crystal  system  functional  remark  result
hydrogen-passivated silicon (110) surface outside the reaction site  reaction SbH3(g) → SbH2* + H* (dissociative adsorption) at two bonded surface atoms (bare Si and bare Si), A = 1.25 nm² per surface cell  r²SCAN+rVV10  -  Sb-Si distance at the transition state (a bond that the reaction forms) 3.11 Å; H-Si distance at the transition state (a bond that the reaction forms) 1.62 Å; Sb-H distance at the transition state (a bond that the reaction breaks) 1.96 Å; lower bound on the transition state's imaginary frequency 95 cm-1
a free-standing (111) film of 5 cation layers cut from monoclinic (P21/c) HfO2  with 3 H2O taken up on each face per 49 Å² cell  r²SCAN+rVV10  not checked against measurements  surface stress along the cell's 7.26 Å edge (positive if tensile) 1.88 N/m; surface stress perpendicular to the cell's 7.26 Å edge (positive if tensile) -0.26 N/m; magnitude of the shear surface stress along the cell's 7.26 Å edge 0.65 N/m
gas-phase reaction ScF → Sc + F  -  PBE0-D3(BJ)  a ground state's spin is unsure  Sc-F distance to the leaving ligand in the reactant 1.798 Å; total Wiberg-Mayer bond order to the leaving ligand 0.94; relaxed force constant of the bond that breaks 389 N/m; Bader charge on the leaving ligand in the reactant -0.74 e; electronic dissociation energy to unrelaxed fragments 598 kJ/mol
shorted metal-ferroelectric-metal structure of Pca2_1 Hf0.5Zr0.5O2(001) with Ti-terminated TiN(111) as top and bottom electrodes  8-cation-layer single-domain film, chemically ordered alloy, rock-salt TiN electrodes strained to match it, abrupt interfaces, polarization relative to cubic fluorite, O-enriched top interface (1/2 atom added per outermost cation), polarized toward the top electrode  r²SCAN+rVV10  not checked against measurements  out-of-plane polarization in the film's middle as a share of the bulk's 92 %